Calculated properties

Crystal; Symmetry; Functional; Remark; Result
NaLiNpF6; P-31c; r²SCAN; -; E_form -3.56 eV per atom
Ca2InSbN; P4/mmm; r²SCAN; -; "3d-projected local density of states at the Fermi level per eV per calcium atom 0.064; 5s-projected local density of states at the Fermi level per eV per indium atom 0.18; 5p-projected local density of states at the Fermi level per eV per indium atom 0.15; 5s-projected local density of states at the Fermi level per eV per antimony atom 0.019; 5p-projected local density of states at the Fermi level per eV per antimony atom 0.11; 2p-projected local density of states at the Fermi level per eV per nitrogen atom 0.11"
Fr2KZrOF5; I4mm; HSE06; -; "computed Eg (direct) 6.23 eV; computed Eg^SOC 6.15 eV; computed Eg^dir (with SOC) 6.19 eV"
Sr2SnSeS3; Ama2; r2SCAN+rVV10; -; "Sn 5s orbital occupancy per atom 1.2; barycentre of the filled part of the Sn 5s band referenced to the valence band edge Ev -7.94 eV; Sn 5p orbital occupancy per atom 2.1; Se 4p orbital occupancy per atom 5.0; barycentre of the filled part of the Se 4p band referenced to the valence band edge Ev -1.39 eV; S 3p orbital occupancy per atom 5.0"
ScZrRhPd; F-43m; r²SCAN; -; "Sc 3d orbital occupancy per atom 1.7; normalized first moment of the occupied Sc 3d projected density of states about EF -2.65 eV; Zr 4d orbital occupancy per atom 2.9; normalized first moment of the occupied Zr 4d projected density of states about EF -2.77 eV; Rh 4d orbital occupancy per atom 8.4; normalized first moment of the occupied Rh 4d projected density of states about EF -2.98 eV"
Sc2Pt2Zn; Immm; r²SCAN; -; "DOS(EF) (with SOC) 0.71 per eV per atom; cohesive energy per atom with spin-orbit coupling (SOC) 5.04 eV per atom"
Ca3LaAu2; Pmc21; r²SCAN; metallic, and in good metals electrons carry most of the heat; "Pugh's ratio B/G 2.68; longitudinal sound velocity 2.93 km/s; shear-wave speed cs 1.46 km/s; average sound velocity 1.64 km/s; Debye temperature 157 K; minimum lattice thermal conductivity 0.34 W/(m·K)"
NbMoSe4; P-6m2; r2SCAN+rVV10; -; E_form -0.86 eV per atom